Si3N4 (amorphous, 4.3 F and 4.3 NH per nm² of surface), bis(ethylbenzene)molybdenum adsorbed, 1.16 nm² of surface per supercell | rev-vdW-DF2//r²SCAN+rVV10 (remark: not checked against measurements; a structure isn't fully relaxed; crowded by its periodic images; one patch of a glass that a learned potential made; the slab has a lower form) | molecular adsorption energy (negative if bound) -0.82 eV
clean tungsten (110) surface, reaction Si(OH)(OtBu)3 → Si(OtBu)3* + OH* (Si(OH)(OtBu)3 = tris(tert-butoxy)(hydroxy)silane) at a full inhibitor layer of aniline (bound by aniline → C6H6N* + ½ H2; 2.7 per nm²), less one molecule per cell,, 1.48 nm² of surface per supercell | r²SCAN+rVV10 (remark: not checked against measurements) | energy of the adsorbed products relative to the separated reactants -0.03 eV
amorphous SiO2 film surface with an areal OH density of 4.1/nm², reaction O-H* + Cu(hfac)2 → O-Cu(hfac)* + Hhfac (Cu(hfac)2 = bis(hexafluoroacetylacetonato)copper) at a full inhibitor layer of (dimethylamino)trimethylsilane (bound by SiMe3(NMe2) + H* → SiC3H9* + C2H7N; 2.8 per nm²), less one molecule per cell,, 10 Pa gas pressure, 1.45 nm² cell | transition-state theory on optB88-vdW//r²SCAN+rVV10 (remark: not checked against measurements; one patch of a glass that a learned potential made; the slab has a lower form; with estimated vibrations) | EA (Arrhenius) for volatile product desorption at 250 °C 0.76 eV | log10 k_des (k_des in s⁻¹) for the gaseous product at 250 °C 11.0
bare TaN(100), cubic phase, distorted, reaction Hf(NO3)4 → HfN2O7* + NO2* + NO3* (in which further bonds part too), 10 Pa gas pressure, 1.54 nm² cell | transition-state theory on r²SCAN+rVV10 (remark: this method missed its lab check on sticking probabilities; a lower, reacted state exists; a structure isn't fully relaxed; an upper limit; no saddle was found; the ideal slab's distortion is peculiar to this cell) | log10 of the reaction probability at 250 °C 0.0
Mo(110), with half a layer of O in threefold hollows (2×1), reaction Ru(tmm)(CO)3 → Ru(tmm)(CO)2* + CO* (Ru(tmm)(CO)3 = tricarbonyl(trimethylenemethane)ruthenium), 1.12 nm² cell | optB88-vdW//r²SCAN+rVV10 (remark: r2SCAN+rVV10 missed its lab check on barriers; a lower, reacted state exists) | transition-state energy relative to the adsorbed state 0.30 eV
clean cobalt (0001) surface, reaction Hf(OiPr)4 → Hf(OiPr)3* + OiPr* (Hf(OiPr)4 = tetraisopropoxohafnium), 1.47 nm² of surface per supercell | optB88-vdW//r²SCAN+rVV10 (remark: not checked against measurements) | reaction energy from the separated reactants to the adsorbed products, with the surface annealed -2.44 eV
amorphous HfO2 with 6.7 OH per nm², GaCl3 adsorbed on a full inhibitor layer of (dimethylamino)trimethylsilane (bound by SiMe3(NMe2) + H* → SiC3H9* + C2H7N; 2.5 per nm²), less one molecule per cell,, 1.19 nm² cell | transition-state theory on HSE06-D3(BJ)//r²SCAN+rVV10 (remark: not checked against measurements; one patch of a glass that a learned potential made; with estimated vibrations) | activation energy for molecular desorption from the Arrhenius equation at 250 °C 2.08 eV | lg(k_des/s⁻¹), molecular desorption, T = 150 °C -6.6 | lg(k_des/s⁻¹), molecular desorption, T = 250 °C -1.9 | lg(k_des/s⁻¹), molecular desorption, T = 350 °C 1.3
bare TiC(100), reaction [C4H9S]* + Ru(EtCp)2 → EtCp* + [C4H9S]Ru(EtCp) (Ru(EtCp)2 = bis(ethylcyclopentadienyl)ruthenium) at a full inhibitor layer of butanethiol (bound by BuSH → C4H9S* + H*; 2.5 per nm²), 1.21 nm² cell, gas at 10 Pa | transition-state theory on rev-vdW-DF2//r²SCAN+rVV10 (remark: not checked against measurements; from a constrained structure, not a true saddle; the separated products may be too high; with estimated vibrations) | log10 of the site-normalized net reaction rate in s⁻¹ at 150 °C, with competing channels neglected -30.7 | log10 of the site-normalized net reaction rate in s⁻¹ at 250 °C, with competing channels neglected -25.1 | log10 of the site-normalized net reaction rate in s⁻¹ at 350 °C, with competing channels neglected -21.2
clean copper (111) surface, reaction Ta(NtBu)(NMe2)3 → C10H26N4Ta* + H* (by C-H scission; Ta(NtBu)(NMe2)3 = (tert-butylimido)tris(dimethylamido)tantalum) at a full inhibitor layer of butanethiol (bound by BuSH → C4H9S* + ½ H2; 6.1 per nm²), less one molecule per cell,, 10 Pa gas pressure, 1.48 nm² cell | transition-state theory on optB88-vdW//r²SCAN+rVV10 (remark: not checked against measurements; a product has no bond to the surface, and might desorb; a surface atom is drawn up, over an unknown barrier; an unconfirmed saddle; its electronic state is in doubt; with estimated vibrations) | log10 kr (reverse reaction, kr in s⁻¹) at 250 °C 2.9
clean ruthenium (0001) surface, reaction [C6H17N2Si]* + HfCp2Me2 → Me* + [C6H17N2Si]Hf(C5H5)2Me* (HfCp2Me2 = bis(cyclopentadienyl)dimethylhafnium) at a full inhibitor layer of bis(dimethylamino)dimethylsilane (bound by SiMe2(NMe2)2 → SiC6H17N2* + ½ H2; 1.9 per nm²), less one molecule per cell,, 1.57 nm² of surface per supercell | optB88-vdW//r²SCAN+rVV10 (remark: not checked against measurements; from a constrained structure, not a true saddle) | saddle-point energy relative to the isolated reactants 0.52 eV | transition-state energy relative to the adsorbed state 1.74 eV
clean platinum (111) surface, reaction MoO2(acac)2 → MoO2(acac)* + acac* (MoO2(acac)2 = bis(acetylacetonato)dioxomolybdenum), 1.67 nm² of surface per supercell | rev-vdW-DF2//r²SCAN+rVV10 (remark: r2SCAN+rVV10 missed its lab check on barriers; a lower path may exist; a structure isn't fully relaxed; its electronic state is in doubt; the saddle covers only part of the step) | saddle-point energy relative to the isolated reactants -0.30 eV
native cobalt oxide, modelled as wurtzite CoO(0001) with 5.7 bridging OH/nm², reaction [C2H5O]* + Hf(NMe2)4 → NMe2* + [C2H5O]Hf(NMe2)3 (Hf(NMe2)4 = tetrakis(dimethylamido)hafnium) at a full inhibitor layer of ethanol (bound by EtOH + OH* → C2H5O* + H2O; 5.7 per nm²), 1.40 nm² of surface per supercell | optB88-vdW//r²SCAN+rVV10 (remark: not checked against measurements; other bonds change too; this method nearly closes the oxide's gap) | energy of the adsorbed products relative to the separated reactants -0.71 eV | net reaction energy with reactants and products at infinite separation 0.09 eV
amorphous Al2O3 with 7.2 OH per nm², reaction Mo(CO)6 → Mo(CO)5* + CO at a full inhibitor layer of octylphosphonic acid (bound by OctPO3H2 → OctPO3H2*; 4.5 per nm²), 1.11 nm² cell, gas at 10 Pa | transition-state theory on r²SCAN+rVV10 (remark: not checked against measurements; a structure isn't fully relaxed; from a constrained structure, not a true saddle; one patch of a glass that a learned potential made; the reference layer relaxed to a lower form; the slab has a lower form; with estimated vibrations) | log10 of the prefactor of the reaction from the adsorbed state in s⁻¹ at 250 °C 12.3 | base-10 logarithm of the unimolecular rate constant from the adsorbed state in s⁻¹ at 250 °C -50.8
clean Mo(110) versus clean amorphous HfO2, initial uptake of MoF6 with no inhibitor, precursor pressure of 10 Pa | transition-state theory on rev-vdW-DF2//r²SCAN+rVV10 (no better than guessing on published processes) (remark: this method missed its lab check on sticking probabilities; first steps on ideal surfaces, not a film's selectivity; one patch of a glass that a learned potential made; this approach missed its lab check on selectivity; uptake on Mo(110) may be too high; uptake on bare HfO2 may be too high) | log10 relative uptake rate of Mo(110) with respect to the bare surface of HfO2 at 250 °C 0.0 | log10 relative uptake rate of Mo(110) with respect to the bare surface of HfO2 at 400 °C 0.0 | log10 relative uptake rate of Mo(110) with respect to the bare surface of HfO2 at 550 °C 0.0
clean (100)-oriented TiN surface, reaction Ru(acac)2(CO)2 → C12H13O6Ru* + H* (by C-H scission, with the H going to the surface's N; Ru(acac)2(CO)2 = bis(acetylacetonato)dicarbonylruthenium) at a full inhibitor layer of butanethiol (bound by BuSH → C4H9S* + ½ H2; 5.6 per nm²), less one molecule per cell,, 1.78 nm² of surface per supercell | optB88-vdW//r²SCAN+rVV10 (remark: not checked against measurements; from a constrained structure, not a true saddle; its electronic state is in doubt; the reference layer relaxed to a lower form) | transition-state energy relative to the adsorbed state 4.91 eV
amorphous MoO3 with 4.1 OH per nm² (a model of molybdenum's native oxide), reaction [C4H12NSi]* + Ru(tmm)(CO)3 → [C4H12NSi]Ru(tmm)(CO)2* + CO (Ru(tmm)(CO)3 = tricarbonyl(trimethylenemethane)ruthenium) at a full inhibitor layer of bis(dimethylamino)dimethylsilane (bound by SiMe2(NMe2)2 + H* → SiC4H12N* + C2H7N; 2.0 per nm²), 1.46 nm² cell, gas at 10 Pa | transition-state theory on r²SCAN+rVV10 (remark: not checked against measurements; an unconfirmed saddle; one patch of a glass that a learned potential made; with estimated vibrations) | log10 of the site-normalized net reaction rate in s⁻¹ at 150 °C, with competing channels neglected -15.9 | log10 of the site-normalized net reaction rate in s⁻¹ at 250 °C, with competing channels neglected -12.9 | log10 of the site-normalized net reaction rate in s⁻¹ at 350 °C, with competing channels neglected -10.9